Calculated properties

crystal	symmetry	theory	electrons per atom (filled shells, Al 3p)	band centre from the Fermi level (filled shells, Al 3p) [eV]
La2Ir2Al	Cmce	r²SCAN	2.0	-3.01